Calculated properties

1. indium on the hafnium site near the interface of a-HfO₂ on a-In₃GaZn₂O₈, a-HfO₂ side, 2.1 Å from interface 2, site with 7 O nearest neighbors: TASK (remark: one site in one model; one charge is only metastable; the glass itself may hold the carrier; the same calculation in HSE06 missed its lab check) (0/-1) charge transition level above the VBM of amorphous In₃GaZn₂O₈ -0.06 eV